Calculations on a defect pair of an oxygen substitutional on carbon and an oxygen substitutional on carbon in 4H-SiC (4H polytype, charge +2, C1 symmetry) with RPBE at r2SCAN's lattice yield a ⟨d(O–Si)⟩ (3 neighbors, defect O with the smaller minimum O–Si distance) of 1.817 Å and a mean O–Si distance over 3 neighbors of the defect O with the longer nearest-Si distance of 1.867 Å.
With HSE06 at r2SCAN's lattice, we obtain for antisite oxygen on the nitrogen sublattice in sinoite (Si2N2O) (charge +1, C1 symmetry) an average distance between the defect O atom and 3 neighboring Si atoms of 1.782 Å.